DFT results

Calculations on Ti_Cr in MnZnCr4S8 in I-4m2 (1-in-8 replacement) with r2SCAN50 yield a calculated gap between filled and empty levels of 4.824 eV, a net spin moment of the cell of 12 μB and a largest spin moment on one atom of 4.556 μB. With r2SCAN, we obtain for SnGe13 in R3m a calculated gap between filled and empty levels of 0.000 eV. Calculations on Co_B in boron nitride in F-43m (12.5% Co substitution) with DD-RSH-CAM yield a calculated gap between filled and empty levels of 0.000 eV, a net spin moment of the cell of 2 μB and a largest spin moment on one atom of 2.259 μB. Calculations on neutral Ga_In (site 1 of 2) in In2GaAsSb2 in P-4m2 (24-atom supercell) with HSE06 yield a calculated gap between filled and empty levels of 0.115 eV. With HSE06, we obtain for Se_As in SC16 gallium arsenide in Pa-3 (1-in-16 replacement) a calculated gap between filled and empty levels of 0.000 eV. With vdW-DF-cx, we obtain for Bi_Cd in chalcopyrite cadmium tin arsenide (1-in-8 replacement) a calculated gap between filled and empty levels of 0.000 eV. Calculations on Zr_La in BaLa2MnS5 in I4/mcm (1-in-8 replacement) with PBEsol (remark: not the ground state) yield a calculated gap between filled and empty levels of 0.000 eV. With PBEsol+U, we obtain for vanadium at the Sr position in rock salt strontium oxide in Fm-3m (1-in-16 replacement) a calculated gap between filled and empty levels of 2.128 eV.